DFT results

rhombohedral Pt<sub>3</sub>Ag(11-20) surface (space group R-3m) (4.1 Å film) was studied in PBEsol, where its surface energy equals 2.14 J/m2.
hexagonal Y<sub>2</sub>Rh<sub>3</sub>Si(10-10) surface (space group P6<sub>3</sub>/mmc) (4.7 Å film) was studied in HSE06 (remark: doubtful: it includes the strain energy of another functional's geometry), where its surface energy equals 1.69 J/m2.
trigonal Pt<sub>7</sub>Pd<sub>2</sub>(0001) surface (space group P-31m) (6.8 Å film) was studied in PET-OMat-S (machine-learned potential), where its surface energy equals 1.44 J/m2.
Within HSE06, trigonal GaBNP(11-20) surface (space group P3m1) (9.5 Å film) is found to have a surface energy of 1.06 J/m2.
Within LDA, tetragonal Cu<sub>3</sub>SbTe<sub>4</sub>(100) surface (space group I-42m) (12.1 Å film) (remark: doubtful: it includes the strain energy of another functional's geometry) is found to have a surface energy of 0.58 J/m2.
Within MS-PBEl, tetragonal Ti<sub>3</sub>IrRh<sub>2</sub>(101) surface (space group P4/mmm) (8.4 Å film) (remark: doubtful: it includes the strain energy of another functional's geometry) is found to have a surface energy of 2.37 J/m2.
hexagonal CaPtGa(11-20) surface (space group P-6m2) (10.7 Å film) was studied in PBEsol, where its surface energy equals 1.17 J/m2.
The (10-10) surface of HfZr2 (space group P6/mmm) (4.3 Å film) was studied in HISS (remark: doubtful: it includes the strain energy of another functional's geometry), where its surface energy equals 2.17 J/m2.
Within PET-OMat-S (machine-learned potential), orthorhombic In<sub>2</sub>AlAs<sub>3</sub>(010) surface (space group Imm2) (12.6 Å film) is found to have a surface energy of 0.47 J/m2.
The (100) surface of In4AlAs2Sb3 (space group Imm2) (6.6 Å film) was studied in PBEsol, where its surface energy equals 0.53 J/m2.
The (11-20) surface of FePt2Au (space group R-3m) (6.9 Å film) was studied in HSE12s (remark: doubtful: it includes the strain energy of another functional's geometry), where its surface energy equals 1.38 J/m2.
rhombohedral RhPt<sub>3</sub>(11-20) surface (space group R-3m) (12.4 Å film) was studied in HSE06 (remark: doubtful: it includes the strain energy of another functional's geometry), where its surface energy equals 2.11 J/m2.
rhombohedral HfZrCS(11-20) surface (space group R3m) (8.4 Å film) was studied in r²SCAN, where its surface energy equals 2.41 J/m2.
Within HSE06, monoclinic Ta<sub>2</sub>Pt<sub>4</sub>Ni<sub>3</sub>(001) surface (space group C2/m) (22.6 Å film) (remark: doubtful: it includes the strain energy of another functional's geometry) is found to have a surface energy of 2.51 J/m2.
Within r2SCAN+rVV10, CaF2-type nickel disilicide(311) surface (14.6 Å film) is found to have a surface energy of 1.62 J/m2.
tetragonal CaIr<sub>4</sub>Si<sub>2</sub>(001) surface (space group P4<sub>2</sub>/mnm) (5.7 Å film) was studied in PET-OMat-S (machine-learned potential), where its surface energy equals 1.94 J/m2.